Computed values

| crystal | system | functional | remark | reaction energy of the ligand uptake step [eV] |
|---|---|---|---|---|
| amorphous AlF3 | reaction AlI2* + F* + SiI4(g) → AlI3* + SiFI3(g) at a top Al atom (originally bonded to 5 F), 1.39 nm² cell | ωB97M-V//r2SCAN+rVV10 | not checked against measurements; a state may be metastable; one site of one small amorphous model | 0.95 |
| amorphous HfF₄ (a-HfF₄) | reaction HfCl3* + F* + HCl(g) → HfCl4* + HF(g) at a top Hf atom (originally bonded to 6 F), 1.39 nm^2 surface supercell | RPBE//r2SCAN+rVV10 | not checked against measurements; a state may be metastable; one site of one small amorphous model | 0.88 |